DFT results

amorphous In-Ga-Zn-O (In:Ga:Zn = 4:2:3), In atom (neighbours O at 2.08, 2.12, 2.13, 2.24 and 2.25 Å; nearest metal Ga at 3.19 Å; 2.34 Å from the defect) at an O vacancy (charge +2; the missing O was bonded to 2 In and 1 Ga; nearest metals In at 2.3 Å, In at 2.3 Å, Ga at 2.4 Å, Zn at 2.6 Å and Zn at 3.4 Å); HSE06 on r2SCAN geometries (remark: such values missed their lab check, which had only other elements; a learned potential made the glass); C_Q (e²qQ/h) of ¹¹⁵In -239 MHz; EFG asymmetry parameter η 0.80
amorphous InGaZnO4 (cooled at 3 K/ps), In atom (bonded to 7 O; 3.68 Å from the defect) at interstitial H (charge -1; as H on metal; nearest metals Zn at 1.8 Å, Zn at 2.0 Å, Ga at 2.0 Å, Ga at 2.8 Å and Zn at 3.1 Å); HSE06 on r2SCAN geometries (remark: such values missed their lab check, which had only other elements; a learned potential made the glass; usually not the lowest form at this charge); C_Q (e²qQ/h) of ¹¹⁵In 162 MHz
a-InGaO (In:Ga = 3:1), In atom (bonded to 5 O; to 6 O without the defect; 2.29 Å from the defect) at an O vacancy (charge +2; the missing O was bonded to 4 In; nearest metals In at 2.3 Å, In at 2.3 Å, In at 2.5 Å, In at 3.0 Å and In at 3.2 Å); HSE06 on r2SCAN geometries (remark: such values missed their lab check, which had only other elements; a learned potential made the glass; includes a lasting rearrangement of the glass); C_Q (e²qQ/h) of ¹¹⁵In 166 MHz
amorphous In-Ga-Zn-O (In:Ga:Zn = 5:1:6), In atom (bonded to 6 O; to 5 O without the defect; 3.89 Å from the defect) at interstitial H (charge +1; as a hydroxyl; nearest metals Zn at 2.5 Å, In at 2.6 Å, In at 2.7 Å, In at 3.1 Å and Ga at 3.2 Å); r2SCAN meta-GGA (remark: such values missed their lab check, which had only other elements; a learned potential made the glass); C_Q (e²qQ/h) of ¹¹⁵In 259 MHz; EFG asymmetry parameter η 0.52